wurtzite AlN in P63mc, Ca on Al's site next to Sc on Al's site, charge 0, spin 1/2, about C1 symmetry, nucleus: Ca with 4 N at 2.18 to 2.23 Å, part of the defect, 2.23 Å from the atom with the most spin by HSE06 (remark: the isotropic part lacks core polarization) -> ⁴³Ca Fermi-contact hyperfine constant -14.0 MHz, anisotropic ⁴³Ca hyperfine constant b (A∥ = a + 2b) -8.12 MHz
α-GaN, calcium-germanium pair (Ca(Ga)–Ge(Ga)), charge +1, spin 1/2, about C1 symmetry, nucleus: Ca with 4 N at 2.19 to 2.27 Å, part of the defect, 2.25 Å from the atom with the most spin by r2SCAN on HSE06 geometries (remark: the isotropic part lacks core polarization) -> ⁴³Ca Fermi-contact hyperfine constant -4.66 MHz, anisotropic ⁴³Ca hyperfine constant b (A∥ = a + 2b) -6.54 MHz